gas-phase dissociative ionization e⁻ + GaH(NMe3) → GaH⁺ + NMe3 + 2 e⁻ | B2GP-PLYP-D3(BJ)//ωB97X-D3(BJ) (remark: not checked against measurements) | thermodynamic threshold (T = 0 K): 9.01 eV
[Ce(C<sub>2</sub>O<sub>4</sub>)(H<sub>2</sub>O)<sub>6</sub>]2+ (solvent: water), square antiprismatic, singlet, ligand bound by 2 carboxyl O; ligand, in any protonation state: oxalate | ωB97M-V/SMD//B3LYP-D4 with no outer waters | highest occupied MO energy: -10.382 eV | lowest unoccupied MO energy (orbital may be spatially diffuse): -2.816 eV | ΔG<sub>solv</sub> (implicit solvent): -1177.1 kJ mol⁻¹ | molecular dipole moment referenced to the center of mass: 31.68 D
HF<sub>2</sub>⁻-induced Ge–Ge cleavage of Ge(GeH<sub>3</sub>)<sub>2</sub>F-GeH<sub>3</sub> in water (cluster model for Ge), 3 further explicit waters, etchant at 1 mol/L, associative path | PBE0-D3(BJ)/SMD//B3LYP-D4 (remark: this method missed its lab check; no saddle was found, so a constrained structure stands in for it) | ΔG of TS1 for Ge-F bond formation at 25 °C with respect to the separate reactants: 47.3 kJ mol⁻¹
the reactant complex of the gas-phase protolysis SiH2Cl2 + HN(CH3)2 → SiHCl2N(CH3)2 + H2, singlet | ωB97X-D3(BJ) | Si-H bond length (bond that breaks during the reaction): 1.48 Å | Mayer bond order for the silicon–hydrogen bond that undergoes cleavage in the reaction: 0.94 | H-N bond length (bond that breaks during the reaction): 1.02 Å | Mayer bond order for the hydrogen–nitrogen bond that undergoes cleavage in the reaction: 0.95 | silicon–nitrogen distance for the bond that the reaction forms: 2.20 Å | Mayer bond index of the Si-N bond that the reaction creates: 0.41
F on O's site in amorphous In-Ga oxide (In:Ga = 1:1), at an O site originally bonded to Ga at 1.84 Å, Ga at 1.84 Å, In at 2.18 Å | HISS (remark: a learned potential made the glass; not checked against measurements; one site in one model) | reaction energy ΔE for V_O (charge 0) + ½F<sub>2</sub> → filled site (charge +1) with E<sub>F</sub> at the conduction band minimum (negative if favourable): -4.43 eV | reaction energy ΔE for V_O (charge +2) + ½F<sub>2</sub> → filled site (charge +1) with E<sub>F</sub> at the conduction band minimum (negative if favourable): -4.50 eV
MoO<sub>2</sub>Br<sub>2</sub>* dissociation to MoO<sub>2</sub>Br* + Br* on C<sub>2</sub>H<sub>5</sub>/Mo(110) with 3.6 C<sub>2</sub>H<sub>5</sub> species/nm², 1.12 nm² cell | rev-vdW-DF2 (remark: this method missed its lab check on clean surfaces' barriers; the layer rearranges into a higher form than its reference, and a lower one may exist; the barrier may be too high, as the path starts above the reactants' lowest state; the saddle has no imaginary mode on a rigid slab) | activation barrier relative to the adsorbed reactant: 0.83 eV
the gas-phase dissociative ionization e⁻ + MoHF2 → MoHF + F⁺ + 2 e⁻ | PBE0-D3(BJ)//ωB97X-D3(BJ) (remark: not checked against measurements) | thermodynamic threshold (T = 0 K): 22.66 eV
cleavage of the Si-O bond in Si(SiH<sub>3</sub>)<sub>3</sub>-OH (Si cluster model) by aqueous H<sub>3</sub>PO<sub>4</sub>, 3 further explicit waters, etchant at 1 mol/L, direct path with no adduct | ωB97M-V/SMD//B3LYP-D4 (remark: this method missed its lab check; the change with temperature is unreliable) | overall free-energy barrier ΔG‡ (80 °C, largest climb from the reactants or any earlier minimum): 68.2 kJ mol⁻¹ | base-10 logarithm of the per-bond Eyring rate in s⁻¹ at 80 °C and an etchant concentration of 1 mol L⁻¹: 2.8 | overall free-energy barrier ΔG‡ (160 °C, largest climb from the reactants or any earlier minimum): 83.8 kJ mol⁻¹ | base-10 logarithm of the per-bond Eyring rate in s⁻¹ at 160 °C and an etchant concentration of 1 mol L⁻¹: 2.8